MoO2Br(ads) → MoO2(ads) + Br(ads) on the Mo(110) surface by harmonic transition-state theory on RPBE//rev-vdW-DF2 (remark: an earlier saddle may be higher) → log10 of the forward rate constant in s⁻¹ at 200 °C 10.0, log10 of the forward rate constant in s⁻¹ at 300 °C 10.4, log10 of the forward rate constant in s⁻¹ at 400 °C 10.7, log10 of the reverse rate constant in s⁻¹ at 300 °C, per site at unit coverages 6.8
bond scission in adsorbed SiHF2 yielding SiHF* + F* on the Si/Ti-terminated (131) plane of the C54 polymorph of TiSi2 (Miller indices for a < b < c) by harmonic transition-state theory on rev-vdW-DF2 (remark: this method missed its lab check on barriers) → log10 of the forward rate constant in s⁻¹ at 200 °C 11.5, log10 of the forward rate constant in s⁻¹ at 300 °C 11.7, log10 of the forward rate constant in s⁻¹ at 400 °C 11.9, log10 of the reverse rate constant in s⁻¹ at 300 °C, per site at unit coverages 7.7
loss of one H from AlH2(N(CH3)2)* to form AlH(N(CH3)2)* and H* on Al-terminated Al3Ta(110) by harmonic transition-state theory on rev-vdW-DF2 (remark: this method missed its lab check on barriers) → log10 of the forward rate constant in s⁻¹ at 200 °C 6.9, log10 of the forward rate constant in s⁻¹ at 300 °C 8.2, log10 of the forward rate constant in s⁻¹ at 400 °C 9.1, log10 of the probability of reaction per surface impingement from the gas at 300 °C 0.0
surface reaction CH3CH_ads → CH3_ads + CH_ads over Rh(111) by harmonic transition-state theory on optB88-vdW//rev-vdW-DF2 (remark: the same calculation in rev-vdW-DF2 missed its lab check on barriers) → log10 of the forward rate constant in s⁻¹ at 200 °C 3.2, log10 of the forward rate constant in s⁻¹ at 300 °C 4.9, log10 of the forward rate constant in s⁻¹ at 400 °C 6.1, log10 of the reverse rate constant in s⁻¹ at 300 °C, per site at unit coverages 3.6
reaction Ti(N(CH3)2)2NCl* → Ti(N(CH3)2)2N* + Cl* on N/Ti-terminated TiN(100) by harmonic transition-state theory on optB88-vdW//rev-vdW-DF2 (remark: the same calculation in rev-vdW-DF2 missed its lab check on barriers) → log10 of the forward rate constant in s⁻¹ at 200 °C 4.2, log10 of the forward rate constant in s⁻¹ at 300 °C 5.8, log10 of the forward rate constant in s⁻¹ at 400 °C 6.9, log10 of the reverse rate constant in s⁻¹ at 300 °C, per site at unit coverages 9.4
step in which adsorbed CH2C(CH)O and adsorbed O react to give adsorbed CH2C(C)O and adsorbed OH on Pt(111) by harmonic transition-state theory on r2SCAN+rVV10//rev-vdW-DF2 (remark: the same calculation in rev-vdW-DF2 missed its lab check on barriers) → log10 of the forward rate coefficient in s⁻¹ per surface site at 200 °C, for unit coverages of the reactants -1.9, log10 of the forward rate coefficient in s⁻¹ per surface site at 300 °C, for unit coverages of the reactants 0.8, log10 of the forward rate coefficient in s⁻¹ per surface site at 400 °C, for unit coverages of the reactants 2.6, log10 of the reverse rate constant in s⁻¹ at 300 °C, per site at unit coverages 0.2
SiClN(C(CH3)(NCH3))(CH3)* + Cl* formation from SiCl2N(C(CH3)(NCH3))(CH3)* on (100)-oriented, nickel-terminated δ-Ni2Si (axes chosen so that b < a < c) by harmonic transition-state theory on r2SCAN+rVV10//rev-vdW-DF2 (remark: the same calculation in rev-vdW-DF2 missed its lab check on barriers) → log10 of the forward rate constant in s⁻¹ at 200 °C 10.4, log10 of the forward rate constant in s⁻¹ at 300 °C 10.7, log10 of the forward rate constant in s⁻¹ at 400 °C 10.9, log10 of the reverse rate constant in s⁻¹ at 300 °C, per site at unit coverages 6.7
surface reaction CH3C(CH)O_ads → CH3CO_ads + CH_ads over W(110) by harmonic transition-state theory on rev-vdW-DF2 (remark: this method missed its lab check on barriers) → log10 of the forward rate constant in s⁻¹ at 200 °C 7.6, log10 of the forward rate constant in s⁻¹ at 300 °C 8.6, log10 of the forward rate constant in s⁻¹ at 400 °C 9.2, log10 of the reverse rate constant in s⁻¹ at 300 °C, per site at unit coverages 0.6